First-principles data

vanadium (V) in Im$\bar{3}$m, No. 229, chlorine interstitial defect (Cl$_{\mathrm{i}}$), lowest-energy site, Cl coordinated by 6 V
functional: r2SCAN
remark: run without spin, though r2SCAN would give the crystal moments
nearest Cl–V separation: 2.12 Å
Cl offset from the nearest ideal V position: 1.49 Å